| formula | space group | case | method | remark | electron band mass [m₀] |
|---|---|---|---|---|---|
| tetragonal SrTa₂O₆ | P4/mmm, no. 123 | +2% biaxial strain in the (001) plane | MN12-L | doubtful | 0.44 |
| ScAl2GaN4 | Cmmm | - | HSE06 | - | 0.51 |
| rhombohedral Au₃NbSe₃Te | R3m, no. 160 | - | r2SCAN | - | 0.25 |
| r-BN | R3m | +1.5% shear strain between [1-100] and [11-20] | LDA | - | 0.49 |
| triclinic C₁₆H₄F₆P₂Se₂ | P1̄, no. 2 | at 3 GPa | rVV10 | - | 2.89 |
| tetragonal K₂TiBr₆ | I4/m, no. 87 | - | LDA | doubtful | 1.55 |
| trigonal Li₃AgLu₄Se₈ | P3̄m1, no. 164 | - | PBEsol | - | 0.40 |
| rhombohedral CdSc₄Sb₄Se | R3m, no. 160 | on the lattice of CdAl4Sb4Se | mBEEF | - | 2.35 |
| monoclinic Mo₃Se₃S₂Te | Cm, no. 8 | - | GFN1-xTB (tight binding) | doubtful: it relaxed to a cell whose proportions differ from the given one's by over 8% | 0.99 |
| ilmenite-type CaSnO₃ | - | +0.75% shear strain between [0001] and [1-100] | r2SCAN | - | 0.38 |
| Cs4Rb4ZnHgBi4 | C2/m | at 0.5 GPa | r2SCAN | - | 0.25 |
| Ta2MoO8 | Cmm2 | +2.4% biaxial strain in the (100) plane, other dimensions held | r2SCAN | doubtful | 3.34 |